Simulation summary

At the r2SCAN meta-GGA level, CoRuLa2O6 (space group Fm-3m) (remark: doubtful) shows a mean atomic volume of 12.1 Å3/atom. At the EAM (force field) level, NiCo2Fe3 (space group P4/mmm) (+1% (100) biaxial strain) shows a mean atomic volume of 11.5 Å3/atom. At the SevenNet-l3i5 (machine-learned potential) level, ordered Ga0.25In0.75Sb (space group Amm2) shows a mean atomic volume of 35.0 Å3/atom. At the DFT (PBE) level, Pr2Mn3C6 (space group Cmmm) shows a mean atomic volume of 10.9 Å3/atom. At the DFT (PBE) level, ordered Hf0.75Ti0.25O2 (space group P-43m) shows a mean atomic volume of 10.9 Å3/atom. According to optB88-vdW, GeSi2N4 (space group Pm) has a mean atomic volume of 11.4 Å3/atom. At the MACE-MPA-0 (machine-learned potential) level, Al6Cu2Ru (space group I4/mmm) shows a mean atomic volume of 16.5 Å3/atom. According to DFT (PBEsol), YAgSe2 (space group P3m1) has a mean atomic volume of 26.6 Å3/atom.